Simulation summary

## Rh<sub>2</sub>PtB<sub>2</sub> (space group Cc)
r²SCAN results
number of 4d electrons per rhodium atom in filled states: 8.2
DOS-weighted average of E − E<sub>F</sub> over occupied Rh 4d states: -2.79 eV
number of 5d electrons per platinum atom in filled states: 8.8
DOS-weighted average of E − E<sub>F</sub> over occupied Pt 5d states: -4.06 eV
number of 2p electrons per boron atom in filled states: 2.4
DOS-weighted average of E − E<sub>F</sub> over occupied B 2p states: -5.19 eV

## Y<sub>3</sub>Ni<sub>2</sub>Rh<sub>2</sub>Si<sub>4</sub> (space group Immm)
r²SCAN results
number of 4d electrons per yttrium atom in filled states: 2.1
DOS-weighted average of E − E<sub>F</sub> over occupied Y 4d states: -2.57 eV
number of 3d electrons per nickel atom in filled states: 8.9
DOS-weighted average of E − E<sub>F</sub> over occupied Ni 3d states: -2.00 eV
number of 4d electrons per rhodium atom in filled states: 8.4
DOS-weighted average of E − E<sub>F</sub> over occupied Rh 4d states: -3.30 eV

## LaRh<sub>2</sub>Bi<sub>2</sub> (space group P4/nmm)
r²SCAN results
number of 6s electrons per bismuth atom in filled states: 1.6
DOS-weighted average of E − E<sub>F</sub> over occupied Bi 6s states: -11.54 eV
number of 6p electrons per bismuth atom in filled states: 3.2
DOS-weighted average of E − E<sub>F</sub> over occupied Bi 6p states: -3.56 eV

## Sc<sub>2</sub>Zn<sub>15</sub>In<sub>2</sub> (space group R-3m)
r²SCAN results
number of 3d electrons per scandium atom in filled states: 2.3
DOS-weighted average of E − E<sub>F</sub> over occupied Sc 3d states: -1.77 eV
number of 3d electrons per zinc atom in filled states: 10
DOS-weighted average of E − E<sub>F</sub> over occupied Zn 3d states: -8.05 eV
number of 5s electrons per indium atom in filled states: 1.4
DOS-weighted average of E − E<sub>F</sub> over occupied In 5s states: -6.59 eV

## NaCeCdCl<sub>6</sub> (space group P-31c)
r²SCAN+U results
number of 5d electrons per cerium atom in filled states: 1.5
number of 4f electrons per cerium atom in filled states: 1.2
VBM-referenced center of mass of the occupied Ce 4f partial DOS: -0.21 eV
number of 4d electrons per cadmium atom in filled states: 10
VBM-referenced center of mass of the occupied Cd 4d partial DOS: -8.16 eV
number of 3p electrons per chlorine atom in filled states: 5.5

## Ra<sub>2</sub>PbTeO<sub>6</sub> (space group Fm-3m)
r²SCAN results
number of 5p electrons per tellurium atom in filled states: 1.3
VBM-referenced center of mass of the occupied Te 5p partial DOS: -5.58 eV
number of 2p electrons per oxygen atom in filled states: 5.2
VBM-referenced center of mass of the occupied O 2p partial DOS: -2.68 eV

## NiRuSn4 (space group I4/mcm)
r²SCAN results
number of 5p electrons per tin atom in filled states: 2.6
DOS-weighted average of E − E<sub>F</sub> over occupied Sn 5p states: -3.77 eV

## Mg5Rh2AgBi2 (space group P4/mbm)
r²SCAN results
number of 4d electrons per rhodium atom in filled states: 8.9
DOS-weighted average of E − E<sub>F</sub> over occupied Rh 4d states: -1.99 eV
number of 4d electrons per silver atom in filled states: 9.9
DOS-weighted average of E − E<sub>F</sub> over occupied Ag 4d states: -5.45 eV
number of 6s electrons per bismuth atom in filled states: 1.9
DOS-weighted average of E − E<sub>F</sub> over occupied Bi 6s states: -11.11 eV

## ordered Rb<sub>1.5</sub>Na<sub>0.5</sub>NpSe<sub>3</sub> (space group C2/m)
r²SCAN+rVV10 results
number of 4p electrons per rubidium atom in filled states: 6.0
VBM-referenced center of mass of the occupied Rb 4p partial DOS: -10.45 eV
number of 6d electrons per neptunium atom in filled states: 2.3
number of 5f electrons per neptunium atom in filled states: 3.9
VBM-referenced center of mass of the occupied Np 5f partial DOS: -0.60 eV
number of 4p electrons per selenium atom in filled states: 4.7

## LiBaPt<sub>2</sub>Sn<sub>2</sub> (space group P-3m1)
r²SCAN results
number of 5p electrons per barium atom in filled states: 6.0
DOS-weighted average of E − E<sub>F</sub> over occupied Ba 5p states: -13.70 eV
number of 5d electrons per platinum atom in filled states: 9.2
DOS-weighted average of E − E<sub>F</sub> over occupied Pt 5d states: -3.20 eV
number of 5s electrons per tin atom in filled states: 1.5
DOS-weighted average of E − E<sub>F</sub> over occupied Sn 5s states: -7.59 eV

## intermetallic Nb₂OsPtSn₂ (space group I4̄2d)
r²SCAN results
number of 4d electrons per niobium atom in filled states: 4.1
VBM-referenced center of mass of the occupied Nb 4d partial DOS: -2.14 eV
number of 5d electrons per osmium atom in filled states: 7.1
VBM-referenced center of mass of the occupied Os 5d partial DOS: -2.39 eV
number of 5d electrons per platinum atom in filled states: 8.8
VBM-referenced center of mass of the occupied Pt 5d partial DOS: -4.17 eV

## Ba<sub>4</sub>Pt<sub>2</sub>Bi<sub>5</sub> (space group P2/m)
r²SCAN+rVV10 results
number of 6p electrons per bismuth atom in filled states: 3.9
DOS-weighted average of E − E<sub>F</sub> over occupied Bi 6p states: -2.19 eV

## GdO(IO3) (space group Pca21)
r²SCAN+rVV10 results
number of 2p electrons per oxygen atom in filled states: 4.9
VBM-referenced center of mass of the occupied O 2p partial DOS: -2.56 eV

## AcPdTaO6 (space group P-31c)
r²SCAN results
number of 4d electrons per palladium atom in filled states: 7.9
VBM-referenced center of mass of the occupied Pd 4d partial DOS: -3.45 eV
number of 6d electrons per actinium atom in filled states: 0.9
VBM-referenced center of mass of the occupied Ac 6d partial DOS: -3.04 eV
number of 5f electrons per actinium atom in filled states: 0.4
VBM-referenced center of mass of the occupied Ac 5f partial DOS: -2.35 eV

## Gd<sub>3</sub>ONS<sub>2</sub> (space group C2/m)
r²SCAN results
number of 2p electrons per nitrogen atom in filled states: 4.0
VBM-referenced center of mass of the occupied N 2p partial DOS: -0.88 eV
number of 3p electrons per sulfur atom in filled states: 4.8
VBM-referenced center of mass of the occupied S 3p partial DOS: -1.97 eV

## CaZnP<sub>2</sub>O<sub>7</sub> (space group P2<sub>1</sub>/c)
r²SCAN results
number of 3d electrons per zinc atom in filled states: 10
VBM-referenced center of mass of the occupied Zn 3d partial DOS: -3.83 eV
number of 3p electrons per phosphorus atom in filled states: 1.1
VBM-referenced center of mass of the occupied P 3p partial DOS: -5.25 eV
number of 2p electrons per oxygen atom in filled states: 5.1
VBM-referenced center of mass of the occupied O 2p partial DOS: -2.87 eV

## MgNi<sub>2</sub>(PO<sub>4</sub>)<sub>2</sub> (space group C2/c)
r²SCAN+U results
number of 3d electrons per nickel atom in filled states: 8.2
VBM-referenced center of mass of the occupied Ni 3d partial DOS: -2.66 eV
number of 3p electrons per phosphorus atom in filled states: 1.0
VBM-referenced center of mass of the occupied P 3p partial DOS: -5.49 eV
number of 2p electrons per oxygen atom in filled states: 5.1
VBM-referenced center of mass of the occupied O 2p partial DOS: -3.28 eV

## TmAu (space group Cmcm)
r²SCAN results
number of 5d electrons per thulium atom in filled states: 2.1
DOS-weighted average of E − E<sub>F</sub> over occupied Tm 5d states: -2.65 eV
number of 5d electrons per gold atom in filled states: 9.5
DOS-weighted average of E − E<sub>F</sub> over occupied Au 5d states: -5.35 eV

## C<sub>14</sub>H<sub>32</sub>B<sub>2</sub>CoO<sub>18</sub> (space group P-1)
r²SCAN+rVV10 results
number of 2p electrons per carbon atom in filled states: 2.6
VBM-referenced center of mass of the occupied C 2p partial DOS: -5.52 eV
number of 2p electrons per oxygen atom in filled states: 4.9
VBM-referenced center of mass of the occupied O 2p partial DOS: -5.57 eV

## BaGa<sub>2</sub> (space group Imma)
r²SCAN results
number of 5p electrons per barium atom in filled states: 5.9
DOS-weighted average of E − E<sub>F</sub> over occupied Ba 5p states: -14.05 eV
number of 4s electrons per gallium atom in filled states: 1.3
DOS-weighted average of E − E<sub>F</sub> over occupied Ga 4s states: -6.23 eV
number of 4p electrons per gallium atom in filled states: 2.5
DOS-weighted average of E − E<sub>F</sub> over occupied Ga 4p states: -2.53 eV

## Cr<sub>2</sub>O<sub>3</sub>F (space group Imma)
r²SCAN+U results
number of 3d electrons per chromium atom in filled states: 4.0
DOS-weighted average of E − E<sub>F</sub> over occupied Cr 3d states: -3.49 eV
number of 2p electrons per oxygen atom in filled states: 4.9
DOS-weighted average of E − E<sub>F</sub> over occupied O 2p states: -4.07 eV
number of 2p electrons per fluorine atom in filled states: 5.6
DOS-weighted average of E − E<sub>F</sub> over occupied F 2p states: -6.67 eV

## C<sub>18</sub>H<sub>26</sub>Lu<sub>2</sub>N<sub>2</sub>O<sub>20</sub> (space group P-1)
r²SCAN+rVV10 results
number of 4f electrons per lutetium atom in filled states: 14
VBM-referenced center of mass of the occupied Lu 4f partial DOS: -1.47 eV
number of 2p electrons per carbon atom in filled states: 2.5
VBM-referenced center of mass of the occupied C 2p partial DOS: -4.67 eV
number of 2p electrons per oxygen atom in filled states: 4.8
VBM-referenced center of mass of the occupied O 2p partial DOS: -2.96 eV

## V5Te8 (space group C2/m)
r²SCAN+rVV10 results
number of 3d electrons per vanadium atom in filled states: 3.9
DOS-weighted average of E − E<sub>F</sub> over occupied V 3d states: -1.70 eV
number of 5s electrons per tellurium atom in filled states: 1.8
DOS-weighted average of E − E<sub>F</sub> over occupied Te 5s states: -11.30 eV
number of 5p electrons per tellurium atom in filled states: 4.4
DOS-weighted average of E − E<sub>F</sub> over occupied Te 5p states: -2.97 eV

## Cd(BF<sub>4</sub>)I (space group C2/m)
r²SCAN+rVV10 results
number of 4d electrons per cadmium atom in filled states: 10
VBM-referenced center of mass of the occupied Cd 4d partial DOS: -7.44 eV
number of 2p electrons per boron atom in filled states: 0.8
VBM-referenced center of mass of the occupied B 2p partial DOS: -6.99 eV
number of 5p electrons per iodine atom in filled states: 5.4
VBM-referenced center of mass of the occupied I 5p partial DOS: -0.98 eV